Simulation summary

1. O8 Se3 Te1 in No. 6, [010] axis strained by +2%, remaining dimensions unchanged: HSE06+D3(BJ) strong-absorption onset (α = 10 μm⁻¹) 5.144 eV, optical reflectance for 589 nm light 12.26 %, RI at 589 nm 2.078, absorption index k at 589 nm 0.000, RI at 193 nm 2.458, absorption index k at 193 nm 1.274
2. Co1 In2 Ni5 in No. 139: optB88-vdW (remark: doubtful: it includes the strain energy of another functional's geometry) enthalpy of formation 0.09 eV per atom
3. C3 N3 V2 W4 in No. 156: r²SCAN+D3(BJ)-ATM+SOC enthalpy of formation -0.46 eV per atom
4. La3Co2O7 in I4/mmm: DFT-r2SCAN ρ_calc 7.285 g cm⁻³, mean NN distance 2.099 angstrom, lattice parameter a 3.812 angstrom, lattice constant c 20.29 angstrom, ⟨d_NN⟩ (Co site, 6-fold coordination) 1.958 angstrom
5. high tridymite (silicon dioxide), [11-20], [0001] shear strain component = +0.75%: DFT-PBEsol (remark: doubtful) reciprocal of the direction-averaged inverse hole effective mass 1.458 m0
6. cubic double perovskite strontium aluminum niobate: BEEF-vdW electron band mass 0.94 m0
7. C2 Ga2 Ti1 Zr3 in No. 156: PET-MAD-S 1.6 (machine-learned potential) lowest q = 0 optical phonon frequency ν_opt (minus sign if imaginary) 74.05 cm-1
8. PbSn2ZnS4 in Pmm2: DFT-r2SCAN mean atomic volume 24.1 Å³/atom
9. S2 Te5 Zn7 in No. 160: GW (G0W0@PBE) theoretical electronic band gap 1.26 eV
10. Ca1 Hf1 N2 in No. 141: HSE12s mean atomic volume 12.8 Å³/atom
11. Sn1 Zr1 in No. 63: r²SCAN+SOC (remark: doubtful: it includes the strain energy of another functional's geometry) enthalpy of formation -0.51 eV per atom
12. YBrClI in P-1, +1% uniaxial strain along [010], other dimensions held: MACE-MPA-0+D3(BJ) (machine-learned potential) energy difference ΔE with respect to the unstrained lattice 0.653 meV atom⁻¹, σ (uniaxial, tension positive) 0.673 GPa